Simulation summary

According to r²SCAN, Ta₂MgEu₃O₉ in P-3m1 has a NN Ta–O separation of 1.92 Å, a NN Mg–O separation of 2.03 Å and a NN Eu–O separation of 2.80 Å. According to r²SCAN, Ra2HgSn in Fm-3m has a NN Ra–Hg separation of 3.76 Å and a NN Ra–Sn separation of 3.76 Å. At the r²SCAN+rVV10 level, AuCuBa₂P₂ in P-6m2 shows a NN Au–P separation of 2.48 Å, a NN Cu–P separation of 2.48 Å and a NN Ba–Cu separation of 3.34 Å. According to r²SCAN+rVV10, SrCeAg2Br8 in P-1 has a NN Ag–Br separation of 2.59 Å, a NN Ce–Br separation of 2.76 Å and a NN Sr–Br separation of 3.00 Å.